Computed values

Mo2Cr2CN3 in P3m1, V substituting for Cr (site 1 of 2), 12.5% V | GGA-PBEsol | density of states within about 0.4 eV of the Fermi level 0.442 states/eV per atom
LaZnAl<sub>2</sub>Si in I4mm, No. 107, Sr atom occupying a La lattice site, 1 in 9 | mBEEF | density of states within about 0.4 eV of the Fermi level 0.417 states/eV per atom
Ge2Si5C5Sn2 in R3m, In substituting for Ge (site 2 of 2), 1 in 6 | r2SCAN meta-GGA | density of states within about 0.4 eV of the Fermi level 0.152 states/eV per atom
Ti2SiAsTe2, neutral As-on-Ti antisite in a sheet, 24-atom cell | r2SCAN meta-GGA | density of states within about 0.4 eV of the Fermi level 0.339 states/eV per atom
Zr<sub>2</sub>Ru<sub>3</sub>In in P4/mmm, No. 123 | r²SCAN+D3(BJ)-ATM | density of states within about 0.4 eV of the Fermi level 0.374 states/eV per atom
MgAu<sub>2</sub>Al in I4/mmm, No. 139 | DFT-LDA | density of states within about 0.4 eV of the Fermi level 0.273 states/eV per atom
Sr<sub>6</sub>ZnBi<sub>2</sub> in P31m, No. 157 | r²SCAN+rVV10 | density of states within about 0.4 eV of the Fermi level 0.675 states/eV per atom
NiAs-type CoSb in P63/mmc | GGA-PBEsol | density of states within about 0.4 eV of the Fermi level 0.711 states/eV per atom
MgCo<sub>6</sub>GaC<sub>2</sub> in Fm-3m, No. 225 | HSEsol | density of states within about 0.4 eV of the Fermi level 0.264 states/eV per atom | spin polarisation near the Fermi level 2.60 % | largest spin moment on one atom 1.308 μB
TaMo<sub>3</sub>Se<sub>7</sub>Te in P1, No. 1 | r²SCAN+D3(BJ) | density of states within about 0.4 eV of the Fermi level 0.331 states/eV per atom
Nb<sub>4</sub>CoAs in P4/mcc, No. 124, neutral Co on the Nb site, 24-atom cell | HSE06 hybrid DFT | density of states within about 0.4 eV of the Fermi level 0.543 states/eV per atom
Pd2In3 in P-3m1 | GGA-PBEsol | density of states within about 0.4 eV of the Fermi level 0.277 states/eV per atom
Nb<sub>2</sub>AlC MAX phase, Mg atom occupying an Al lattice site, 25% Mg | WC | density of states within about 0.4 eV of the Fermi level 0.441 states/eV per atom
Y<sub>2</sub>MnPt<sub>3</sub>Al<sub>4</sub> in C222, No. 21, Cd atom occupying an Al lattice site (site 2 of 3), 1 in 12 | r²SCAN+rVV10 | density of states within about 0.4 eV of the Fermi level 0.578 states/eV per atom | spin polarisation near the Fermi level -3.46 % | net spin moment of the cell 9.934 μB | largest spin moment on one atom 3.739 μB
Ca5Zn2Al in Fmmm, neutral Al-on-Zn antisite, 32-atom cell | GGA-PBEsol | density of states within about 0.4 eV of the Fermi level 0.888 states/eV per atom
WPO<sub>5</sub> in C2/c, No. 15, F atom occupying an O lattice site (site 2 of 3), 1 in 20 | r2SCAN meta-GGA | density of states within about 0.4 eV of the Fermi level 0.426 states/eV per atom
TaW<sub>4</sub> in I4/m, No. 87 | HSE12 | density of states within about 0.4 eV of the Fermi level 0.287 states/eV per atom
Sn<sub>5</sub>Ge<sub>8</sub>C in Cm, No. 8, neutral Ge vacancy defect (site 3 of 8), 42-atom cell | GGA-PBEsol | density of states within about 0.4 eV of the Fermi level 0.215 states/eV per atom
cubic Laves phase ThOs<sub>2</sub> | GGA-PBEsol | density of states within about 0.4 eV of the Fermi level 0.945 states/eV per atom
La8AsP3Te4 in R-3m | optPBE-vdW | density of states within about 0.4 eV of the Fermi level 0.453 states/eV per atom
Ti<sub>5</sub>RuAlC<sub>3</sub> in R3m, No. 160 | GGA-PBEsol | density of states within about 0.4 eV of the Fermi level 0.465 states/eV per atom
L12 Fe<sub>3</sub>Pt, Na atom occupying a Fe lattice site, 1 in 24 | HSE06 hybrid DFT (remark: doubtful: the cells may differ in a second way, such as a distortion that only some of them made, so their differences needn't come from the stated change) | density of states within about 0.4 eV of the Fermi level 0.351 states/eV per atom | spin polarisation near the Fermi level -51.16 % | net spin moment of the cell 74.74 μB | largest spin moment on one atom 3.460 μB
AgRhF<sub>5</sub> in C2/c, No. 15, neutral F vacancy defect (site 2 of 3), 28-atom cell | r2SCAN meta-GGA | density of states within about 0.4 eV of the Fermi level 0.481 states/eV per atom | spin polarisation near the Fermi level -53.57 % | net spin moment of the cell 2.999 μB | largest spin moment on one atom 0.434 μB
Sc3Pd2Zn7 in C2/m, Pt substituting for Pd, 1 in 6 | GGA-PBEsol | density of states within about 0.4 eV of the Fermi level 0.758 states/eV per atom